r²SCAN run on a-InGaZnO4, O atom (bonded to 1 Ga and 2 Zn; 3.74 Å from the defect) at an O vacancy (charge 0; the missing O was bonded to 1 Ga and 2 Zn; nearest metals Zn at 1.8 Å, Zn at 2.4 Å, Ga at 3.5 Å, Zn at 3.6 Å and Zn at 3.6 Å) (remark: such values missed their lab check; a learned potential made the glass; it may ionize in a larger cell; includes a lasting rearrangement of the glass) finished: quadrupole coupling C_Q of ¹⁷O = -4.01 MHz, field-gradient asymmetry η = 0.72